Simulation summary

the Σ3 (110) twist grain boundary in diamond-cubic C was studied in PBEsol (remark: from thin grains and few k-points, so it can be tenths of an eV off), where its highest occupied level relative to the bulk valence band maximum equals -0.11 eV and its lowest unoccupied level measured from the bulk CBM equals -0.09 eV.